First-principles data

Tetrakis(dimethylamido)hafnium adsorbed on a full inhibitor layer of aniline (bound by aniline → C6H6N* + H*; 1.7 per nm²), less one molecule per cell, on bare amorphous HfO2 surface (cell footprint 1.19 nm², gas pressure set to 10 Pa) was studied in transition-state theory on rev-vdW-DF2//r2SCAN+rVV10 (remark: not checked against measurements; one patch of a glass that a learned potential made; the reference layer relaxed to a lower form; with estimated vibrations), where its log10 of the equilibrium site occupancy (fraction of sites) by the intact molecule at 250 °C, neglecting reactions equals 0.0.

Bis(cyclopentadienyl)ruthenium adsorbed on α-cristobalite SiO2(101) with 4.9 Cl per nm² (1.63 nm² cell) was studied in r2SCAN+rVV10, where its d_min(H_molecule–Si_surface) equals 3.07 Å and its Bader charge of the adsorbate equals 0.01 e.

Dicobalt hexacarbonyl tert-butylacetylene adsorbed on a full inhibitor layer of aniline (bound by aniline → C6H6N* + ½ H2; 1.9 per nm²), less one molecule per cell, on clean Ru(0001) (1.57 nm² periodic slab model) was studied in optB88-vdW//r2SCAN+rVV10 (remark: not checked against measurements), where its molecular ΔE_ads (negative for binding) equals -6.06 eV.

Within transition-state theory on rev-vdW-DF2//r2SCAN+rVV10, the reaction Mo(CO)6 → Mo(CO)5* + CO* on W(110) with a (2×1) overlayer of 0.5 ML O in threefold hollow sites (cell footprint 1.13 nm², gas pressure set to 10 Pa) (remark: this method missed its lab check on sticking probabilities; a bond of the adsorbed molecule is much longer than in the gas; the product can fall back, so it assumes a further step that takes 1 s) is found to have a log10 of the net rate per site in s⁻¹ at 150 °C, ignoring competing reactions of -3.6, a log10 of the net rate per site in s⁻¹ at 250 °C, ignoring competing reactions of -5.7, a log10 of the net rate per site in s⁻¹ at 350 °C, ignoring competing reactions of -7.1 and a log10 of the net rate per site in s⁻¹ at 450 °C, ignoring competing reactions of -8.1.

Within r2SCAN+rVV10, tricarbonyl(1,3-cyclohexadiene)ruthenium adsorbed on a full inhibitor layer of ethanol (bound by EtOH → C2H5O* + ½ H2; 6.7 per nm²), less one molecule per cell, on clean (100)-oriented TiN surface (1.78 nm² periodic slab model) (remark: not checked against measurements) is found to have a molecular ΔE_ads (negative for binding) of -0.71 eV.

Within optB88-vdW//r2SCAN+rVV10, the reaction HfCl4 → HfCl4 (which only trades Cl with the surface, and is left with no bond to it) on Cu(100)-c(2×2)-Cl (fourfold hollow sites) (1.01 nm² periodic slab model) (remark: r2SCAN+rVV10 missed its lab check on barriers) is found to have a reaction barrier from the adsorbed state of 1.12 eV and an apparent barrier (transition state vs. separated reactants) of 0.59 eV.